DFT results

Formula & System & Functional & Remark & Change in the same atom's Ga 2p binding energy on introducing the defect [eV] & Ga 2p core-level shift in the initial-state approximation, with respect to the same atom in the absence of the defect [eV] & Core-hole screening contribution to the Ga 2p shift with respect to the same atom in the absence of the defect [eV] \\
\hline
amorphous HfO2 on amorphous InGa3Zn2O8 & Ga atom (bonded to 4 O at 1.76 to 1.89 Å; 2.8 Å from the defect's centre; 2.0 Å into the amorphous InGa3Zn2O8 from the interface) at an O vacancy with added F (charge +1; 1.1 Å into the amorphous InGa3Zn2O8 from the interface) in a stack & PBEsol ΔSCF on HSE06 geometries & atoms' shifts narrowly missed their lab check; one small model of the interface; includes a wider rearrangement of the stack & 0.28 & 0.27 & 0.01 \\